{"formula": "YAG (YAG)", "case": "Ce_{Y} defect", "xc": "DD-RSH-CAM", "remark": "a charge may not be stable; the carriers may be the host's own; a further charge may be stable; not checked against measurements", "lower end of the stable charge-state range [e]": -1}
{"formula": "β-molybdenum disilicide", "case": "Mnᵢ defect", "xc": "HSE06 hybrid DFT", "remark": "a lower state may be missing; a charge may not be stable; a further charge may be stable; this method missed its lab check", "lower end of the stable charge-state range [e]": -2}
{"formula": "ordered Ga₀.₂₅Al₀.₇₅P", "sg": "P-43m", "case": "Ir_{Al} defect, alloy with ordered site occupancies", "xc": "r²SCAN with HSE06 band edges", "remark": "a charge may not be stable", "lower end of the stable charge-state range [e]": -2}
{"formula": "ordered In₀.₂₅Al₀.₇₅P", "sg": "P-43m", "case": "H_{P} defect, alloy with ordered site occupancies", "xc": "HSE06 hybrid DFT", "remark": "a charge may not be stable", "lower end of the stable charge-state range [e]": -2}
{"formula": "ordered GeSe₀.₂₅S₀.₇₅", "sg": "P-1", "case": "Cu_{Ge} defect, ordered alloy, Wyckoff 2i, site coordination 2 S + 1 Se, d_avg = 2.48 Å", "xc": "HSE06 hybrid DFT", "remark": "a charge may not be stable; this method missed its lab check", "lower end of the stable charge-state range [e]": -3}
{"formula": "GaAlSb2", "sg": "P-4m2", "case": "C on Al's site, an ordered alloy", "xc": "r²SCAN+rVV10 with HSE06 band edges", "remark": "a charge may not be stable; this method missed its lab check", "lower end of the stable charge-state range [e]": -1}
{"formula": "ordered GeSe₀.₇₅S₀.₂₅", "sg": "P-1", "case": "Pt_{Ge} defect, ordered alloy, Wyckoff 2i, site coordination 1 S + 2 Se, d_avg = 2.53 Å", "xc": "DD-RSH-CAM", "lower end of the stable charge-state range [e]": -2}
{"formula": "rhombohedral lanthanum aluminate", "case": "Auᵢ defect", "xc": "r²SCAN with HSE06 band edges", "remark": "a further charge may be stable; a lower state may be missing; the guest may have taken a host atom's site", "lower end of the stable charge-state range [e]": -1}
{"formula": "ordered AlSb₀.₁₂₅As₀.₈₇₅", "sg": "F-43m", "case": "Pd_{Al} defect, ordered alloy, 16e Wyckoff site, mixed As3Sb1 coordination shell, average bond length 2.49 Å", "xc": "DD-RSH-CAM", "remark": "a charge may not be stable", "lower end of the stable charge-state range [e]": -2}
{"formula": "magnesium aluminate spinel", "case": "Feᵢ defect", "xc": "r²SCAN with HSE06 band edges", "remark": "a lower state may be missing", "lower end of the stable charge-state range [e]": -1}
{"formula": "c-boron nitride", "case": "Rh_{B} defect", "xc": "r²SCAN with HSE06 band edges", "remark": "a charge may not be stable", "lower end of the stable charge-state range [e]": -2}
{"formula": "ordered In₀.₅Al₀.₅P", "sg": "P-4m2", "case": "W_{In} defect", "xc": "DD-RSH-CAM", "lower end of the stable charge-state range [e]": -1}